[r²SCAN+rVV10] LaO4V (I41/a, #88), neutral point defect Vac_O: net moment change per monovacancy (ΔM_vac) = 2 μ_B
[r²SCAN+rVV10] As6GdIn17Se36 (P1, #1): E_f = -0.6 eV/atom